First-principles data

According to PBEsol on HSE06 geometries, interstitial O in MgO (Fm-3m) (charge -1, spin 1/2, about D3d symmetry, nucleus: Mg with 6 O at 1.85 to 2.25 Å, 1.85 Å from the atom with the most spin, mean of 6 alike) (remark: this charge is never the stable one) has a ²⁵Mg nuclear quadrupole coupling constant of -17.8 MHz and a net unpaired spin inside the atomic Voronoi polyhedron of -0.001 electrons.